[r²SCAN] YSb3Te6 [R3m], (10-17) facet: specific surface energy = 0.35 J/m²
[r²SCAN+rVV10] CaAl4 [I4/mmm], (110) surface: specific surface energy = 0.97 J/m²
[r²SCAN] Zr3S [P42/n], (001) surface: specific surface energy = 1.67 J/m²
[r²SCAN+rVV10] Pd20Sb7 [R-3], (10-10) facet: specific surface energy = 1.55 J/m²
[r²SCAN+rVV10] Cs6OCl4 [R-3c], (01-11) surface: specific surface energy = 0.29 J/m²
[r²SCAN] W7Mo5 [Cmmm], (131) surface: specific surface energy = 3.48 J/m²
[r²SCAN] Be8AuGe7As16 [I-4], (102) facet: specific surface energy = 0.95 J/m²
[r²SCAN+rVV10] InBiS3 [P21/m], (101) facet: specific surface energy = 0.39 J/m²
[r²SCAN] IrHfCa [P4/nmm], (001) facet: specific surface energy = 0.52 J/m²
[r²SCAN] PdZnF6 [R-3], (01-12) facet: specific surface energy = 0.41 J/m²
[RPBE] PdGeSb [P21/c], (010) facet: specific surface energy = 0.61 J/m²
[r²SCAN] Pt2InBi [P-6m2], (10-10) surface: specific surface energy = 0.84 J/m²
[r²SCAN+rVV10] Sn2Li2S3 [C2/c], (001) facet: specific surface energy = 0.34 J/m²
[r²SCAN+rVV10] rhombohedral Bi, (0001) facet: specific surface energy = 0.32 J/m²; vs experiment: Bi (phase not stated): mean surface energy = 0.55 J/m² (523 K, approximate value)
[r²SCAN] SnPd3Sc [Cmcm], (001) facet: specific surface energy = 1.19 J/m²
[r²SCAN+D4] NbTa7Ag4F48 [P1], (001) facet: specific surface energy = 0.15 J/m²
[r²SCAN] FeMnB [Fmmm], (111) facet: specific surface energy = 2.48 J/m²
[r²SCAN] VTi2O6 [P42/mnm], (110) facet (remark: may be polar): specific surface energy = 0.74 J/m²
[r²SCAN] Al7In24BN32 [P1], (001) facet: specific surface energy = 1.51 J/m²
[r²SCAN] ThRuSi3 [I4mm], (112) surface: specific surface energy = 1.54 J/m²
[r²SCAN] LN-type SnZnO3, (11-23) facet (remark: may be polar): specific surface energy = 1.73 J/m²
[r²SCAN] Cu2Nb3 [I4/mmm], (001) facet: specific surface energy = 2.13 J/m²
[r²SCAN+rVV10] SnBa2 [Pnma], (001) facet: specific surface energy = 0.55 J/m²
[r²SCAN] Cr3Si-type SnMo3, (310) facet: specific surface energy = 2.33 J/m²